Calculated properties

With r2SCAN, we obtain for ZrScCu4Ag6 [Pmm2] (1 + 1 superlattice) a mean distance from Zr to its 16 nearest neighbours of 3.057 Å.